Q: What does GGA-PBEsol give for Ti<sub>6</sub>SnPb [Amm2, #38]?
A: The density of states N(E) averaged over approximately E<sub>F</sub> ± 0.4 eV is 1.183 states/eV per atom and the alloy formation enthalpy from the Cmcm parent compounds Ti<sub>3</sub>Sn and Ti<sub>3</sub>Pb is 1.718 meV/atom.

Q: What does HSE12 give for a neutral titanium vacancy in Ti<sub>2</sub>FeIr<sub>2</sub>CuAl<sub>2</sub> [P-4m2, #115] (32-atom supercell)?
A: The density of states N(E) averaged over approximately E<sub>F</sub> ± 0.4 eV is 0.216 states/eV per atom.

Task: estimate the r²SCAN+SOC result for Ca<sub>3</sub>YHf<sub>2</sub>As<sub>6</sub> [C2/m, #12].
Answer: density of states N(E) averaged over approximately E<sub>F</sub> ± 0.4 eV 0.272 states/eV per atom

Q: What does DFT-LDA give for In<sub>4</sub>Ga<sub>2</sub>As<sub>3</sub>Sb<sub>3</sub> [Pm, #6]?
A: The density of states N(E) averaged over approximately E<sub>F</sub> ± 0.4 eV is 0.081 states/eV per atom.

Q: What does BEEF-vdW give for palladium on the copper site in TiIr<sub>2</sub>Cu [P4/mmm, #123] (1 in every 8 substituted)?
A: The density of states N(E) averaged over approximately E<sub>F</sub> ± 0.4 eV is 0.773 states/eV per atom.

Task: estimate the r²SCAN result for a neutral rhodium antisite on the ruthenium site in Zr<sub>3</sub>RuRh<sub>2</sub> [P4/mmm, #123] (24-atom supercell).
Answer: density of states N(E) averaged over approximately E<sub>F</sub> ± 0.4 eV 0.806 states/eV per atom

Task: estimate the r²SCAN result for Ni9Ga3BC2 [P-3m1].
Answer: density of states N(E) averaged over approximately E<sub>F</sub> ± 0.4 eV 0.510 states/eV per atom

Q: What does r²SCAN give for vanadium on the strontium site in infinite-layer SrCuO<sub>2</sub> [P4/mmm, #123] (1 in every 8 substituted)?
A: The density of states N(E) averaged over approximately E<sub>F</sub> ± 0.4 eV is 0.219 states/eV per atom, the spin polarization near E<sub>F</sub> is 21.74 %, the total spin magnetic moment of the cell is 1.86 μB and the largest local magnetic moment (spin contribution) is 1.737 μB.

Q: What does vdW-DF2 give for Ca2CuO3 [Immm]?
A: The density of states N(E) averaged over approximately E<sub>F</sub> ± 0.4 eV is 0.134 states/eV per atom.

Q: What does r²SCAN give for a neutral silver antisite on the magnesium site (site 2 of 2) in Mg<sub>3</sub>AgIn<sub>12</sub> [P4/mmm, #123] (32-atom supercell)?
A: The density of states N(E) averaged over approximately E<sub>F</sub> ± 0.4 eV is 0.395 states/eV per atom.

Q: What does r²SCAN+D3(BJ) give for a neutral oxygen interstitial defect in SrPt<sub>2</sub>Zn<sub>3</sub> [P6/mmm, #191] (36-atom supercell)?
A: The density of states N(E) averaged over approximately E<sub>F</sub> ± 0.4 eV is 0.316 states/eV per atom.

Q: What does AM05 give for Ni<sub>4</sub>AgIn [F-43m, #216] (remark: not the ground state; doubtful)?
A: The density of states N(E) averaged over approximately E<sub>F</sub> ± 0.4 eV is 1.077 states/eV per atom.

Task: estimate the HSEsol result for aluminum on the rhodium site in NbRh<sub>3</sub> [Pm-3m, #221] (4.17% Al-doped).
Answer: density of states N(E) averaged over approximately E<sub>F</sub> ± 0.4 eV 0.383 states/eV per atom

Task: estimate the r²SCAN+SOC result for NbMo<sub>5</sub>Ir<sub>2</sub> [P-4m2, #115].
Answer: density of states N(E) averaged over approximately E<sub>F</sub> ± 0.4 eV 1.008 states/eV per atom

Task: estimate the rev-vdW-DF2 result for Sc<sub>2</sub>SiBr<sub>2</sub> [C2/m, #12].
Answer: density of states N(E) averaged over approximately E<sub>F</sub> ± 0.4 eV 0.262 states/eV per atom

Q: What does r²SCAN give for a neutral silicon antisite on the niobium site in NbWGeSi<sub>3</sub> [P4mm, #99] (24-atom supercell)?
A: The density of states N(E) averaged over approximately E<sub>F</sub> ± 0.4 eV is 0.291 states/eV per atom.